{"compound": "gas-phase reaction ZnMe(OiPr) → ZnMe(OH) + propene", "method": "PBE0-D3(BJ)", "remark": "not checked against measurements", "reaction enthalpy at 298 K [kJ/mol]": 64.0, "reaction entropy at 298 K and 1 bar [J/(mol K)]": 176}
{"compound": "α-cristobalite SiO2(101) with 4.9 single silanols per nm²", "system": "reaction O-SiMe3* + ZrCp(NMe2)3 → O-Zr(C5H5)(NMe2)2* + SiMe3(NMe2) (inhibitor's displacement; following O-H* + SiMe3(NMe2) → O-SiMe3* + HNMe2; the grafted Si is bonded to one O of the surface), 1.63 nm² cell", "method": "r2SCAN+rVV10", "remark": "not checked against measurements; a lower path may exist", "activation barrier (from the adsorbed state) [eV]": 2.19, "transition-state energy (relative to the separated reactants) [eV]": 0.99, "reverse barrier (from the adsorbed products) [eV]": 0.79}
{"compound": "sinoite (disilicon dinitride oxide)", "system": "Er_Si defect, using elemental reference phases for the atomic chemical potentials", "method": "HSE06 hybrid DFT", "remark": "the guest's 4f shell is frozen; not checked against measurements", "formation energy with Fermi level in mid gap [eV]": 1.38, "most stable charge with Fermi level in mid gap [e]": -1, "formation energy with Fermi level at valence band top (charge +3) [eV]": 1.85, "formation energy with Fermi level at valence band top (charge 0) [eV]": 3.72, "formation energy with Fermi level at valence band top (charge -1) [eV]": 4.68}
{"compound": "a-InGaZnO4", "system": "O atom (bonded to 1 In, 2 Ga and 1 Zn at 1.88 to 2.18 Å), pristine, quenched model 7", "method": "LAK on r2SCAN geometries", "remark": "such values missed their lab check; a learned potential made the glass", "quadrupole coupling C_Q of ¹⁷O [MHz]": -3.01}